a (10-11)-oriented Fe₈MnTa₃ surface in P3m1 was studied in r²SCAN, where its surface energy equals 2.8 J/m².